wurtzite GaN (P63mc), B on Ga's site next to B on Ga's site, charge +1, C1 symmetry, local vibrational mode: the highest of 13 found about its light atoms by HSE06 at r2SCAN's lattice (remark: further local modes may be missing) → harmonic wavenumber ν̃ 965 cm-1
Sn in place of one Mo atom 1.2 Å below the Si-terminated hexagonal MoSi2(10-11) surface, Sn relaxes off the site by r2SCAN+rVV10 on rescaled rev-vdW-DF2 geometries (remark: the same calculation in rev-vdW-DF2 missed its lab check on pure metals) → energy to substitute tin for molybdenum, with solid α-tin and solid molybdenum as reservoirs 1.90 eV, segregation energy relative to the equivalent site 4.6 Å below the surface (negative if this site is favored) -3.71 eV
chlorine-terminated m-HfO2(-111) with a Cl surface density of 9.2 nm⁻², reaction Hf* + 4 Cl* + 2 CF3COOH(g) → Hf vacancy + HfCl2(CF3COO)2(g) + 2 HCl(g) at a top Hf atom (originally bonded to 4 O and 3 Cl), 1.31 nm^2 surface supercell by HSE06-D3(BJ)//r2SCAN+rVV10 (remark: r2SCAN+rVV10 missed its lab check on which materials etch; includes the strain of a crowded layer; may include a rearrangement of the surface) → energy change of the overall reaction per etched atom 2.13 eV
α-AlF3(01-12) with an added AlF3 monomer, ligand transfer F* + Al(NMe2)3 → NMe2* + AlF(NMe2)2, which hands NMe2 to the added Al atom (originally bonded to 5 F), 1.92 nm^2 surface supercell by rev-vdW-DF2//r2SCAN+rVV10 (remark: r2SCAN+rVV10 missed its lab check on barriers; a lower path may exist; no saddle was found; the barrier may be largely the molecule's release from another site; the product has a lower form) → Ea from the adsorbed state 2.42 eV
alpha-quartz SiO2 (P3221), C on O's site next to a vacancy of O, net spin 0 μB at charge +2 and 1 μB at charge +1 by DD-r2SCAN (remark: an unsure charge correction; such values missed their lab check) → Franck–Condon relaxation energy in charge state +2 after a vertical transition from charge state +1 1.24 eV, Huang–Rhys factor for lattice relaxation after the charge-state change +1 → +2, evaluated in charge state +2 27, accepting-mode phonon energy ħΩ for charge state +2, along the +2/+1 configuration coordinate 37 meV, Franck–Condon relaxation energy in charge state +1 after a vertical transition from charge state +2 1.40 eV, Huang–Rhys factor for lattice relaxation after the charge-state change +2 → +1, evaluated in charge state +1 29, accepting-mode phonon energy ħΩ for charge state +1, along the +2/+1 configuration coordinate 41 meV
alpha-alumina, carbon–germanium complex (C(Al)–Ge(Al)), charge -1, spin 1/2, about C3 symmetry, nucleus: Al with 6 O at 1.89 to 1.94 Å, 2.95 Å from the atom with the most spin by DD-PBE0 on HSE06 geometries (remark: this charge is never the stable one; the isotropic part lacks core polarization) → ²⁷Al isotropic hyperfine coupling constant -12.0 MHz, axial part b of the aluminum-27 hyperfine interaction (A∥ = A_iso + 2b) 1.16 MHz
wet-etch step in which aqueous HF2⁻ with NH4⁺ cleaves the Ge-Ge bond of GeH(GeH3)2-GeH3 (cluster model of Ge), 3 additional explicit water molecules, 1 M preassociated etchant, direct pathway without adduct formation by ωB97M-V/SMD//B3LYP-D4 (remark: this method missed its lab check) → ΔE_elec of the reactant complex vs. separated reactants -31.7 kJ mol⁻¹, relative electronic energy of the bond-cleaved intermediate with a new group on the central atom (separated reactants as zero) 101.2 kJ mol⁻¹, relative electronic energy of the product complex (separated reactants set to zero) -9.9 kJ mol⁻¹
Pca2₁ HfO2 with Y on 12.5% and Mo on 6.25% of the cation sites, stress-free, single Hf26Y4Mo2O64 special quasirandom structure, lowest-barrier path found without constraints for polarization reversal in 32 formula units by GGA-PBEsol (remark: not checked against measurements; the saddle is unconfirmed; its saddle is one of uniform reversal) → polarization reversal barrier 27.1 meV per formula unit
cubic magnesium oxide (Fm-3m), magnesium-site vanadium, charge +1, spin 1, about D4h symmetry, nucleus: V with 6 O at 2.02 to 2.08 Å, part of the defect and with the most spin by PBEsol on HSE06 geometries → integrated spin magnetization in the atom's Voronoi volume 1.792 electrons
(V_O + N) near the interface of β-Ga2O3(-201) with overlying amorphous Al2O3, a-Al2O3 side of interface 2, d = 0.7 Å by TASK (remark: one site in one model; the glass itself may hold the carrier; includes a wider rearrangement of the stack; an unsure charge correction; the same calculation in HSE06 missed its lab check) → charge transition level (CTL) +5/+1 with the β-Ga2O3 VBM set to zero 0.98 eV, charge transition level (CTL) +5/0 with the β-Ga2O3 VBM set to zero 0.89 eV
an extra O atom in amorphous WSi2, in one cell, at the most stable site, with nearby atoms Si 1.68, Si 1.71, W 2.29 Å away, without zero-point energy by RPBE on rescaled r2SCAN geometries (remark: not checked against measurements; the glass itself settled at a site, which makes this unsure; a learned potential made the glass) → lowest site solution energy per atom referenced to gaseous O2 in its triplet state -2.07 eV
silicon-I, carbon–sulfur complex (C(Si)–S(Si)), most stable configuration of each charge state by HSE06 hybrid DFT → change in defect formation energy at -1.5% volumetric strain under hydrostatic deformation, charge state +1, Fermi level at the VBM -156 meV, change in defect formation energy at +1.5% volumetric strain under hydrostatic deformation, charge state +1, Fermi level at the VBM 147 meV, change in defect formation energy at -2% biaxial strain in the (001) plane, most favorable orientation, charge state +1, Fermi level at the VBM -194 meV, change in defect formation energy at +2% biaxial strain in the (001) plane, most favorable orientation, charge state +1, Fermi level at the VBM 391 meV, formation enthalpy change of the defect in charge state +1 with uniaxial loading along [110] to -1% strain, preferred orientation, Fermi energy at the valence-band edge -59 meV, formation enthalpy change of the defect in charge state +1 with uniaxial loading along [110] to +1% strain, preferred orientation, Fermi energy at the valence-band edge 23 meV
Si–O bond cleavage in the low-k organosilicate cluster model Si(CH3)(OH)2–OSi(OH)3 by two HF molecules in aqueous solution, 3 extra explicit H2O, [preassociated etchant] = 1 M, associative mechanism by PBE0-D3(BJ)/SMD//B3LYP-D4 (remark: this method missed its lab check; in ωB97M-V/SMD it lies below a neighboring minimum, so is no barrier from that side) → Gibbs free energy of TS2 (Si–O bond cleavage with 2 H transfers) relative to the separated reactants at 25 °C 52.2 kJ mol⁻¹
AlH3(N(CH3)3) adsorbed on Al/Ni-terminated NiAl(110) precovered with 0.6 iPr-amd per nm², 1.64 nm² cell, iPr-amd: N,N'-diisopropylacetamidinate by r2SCAN+rVV10//rev-vdW-DF2 (remark: the same calculation in rev-vdW-DF2 missed its lab check on clean surfaces; the clean surface's cell may differ in width) → ΔE_ads relative to the clean surface (positive = weaker adsorption) 0.08 eV
the reaction NHN* → N2* + H* on Ir(100) by harmonic transition-state theory on RPBE//rev-vdW-DF2 → log10 of the rate constant of the forward reaction in s⁻¹ at 200 °C 4.4, log10 of the rate constant of the forward reaction in s⁻¹ at 300 °C 6.0, log10 of the rate constant of the forward reaction in s⁻¹ at 400 °C 7.2, log10 kb (s⁻¹ per site, unit coverages) at 300 °C -3.9
clean Ru(10-10) single-crystal surface, ordered monolayer of the phosphonic acid C8H19O3P (R-PO(OH)2 → RPO3H* + ½ H2, R = octyl), packing density 4.36 molecules/nm², 1 per supercell by r2SCAN+rVV10 on rev-vdW-DF2 geometries (remark: not checked against measurements) → reaction energy per molecule relative to the uncoated surface and gas-phase molecules (negative = favorable) -3.18 eV, Φ_bare 4.83 eV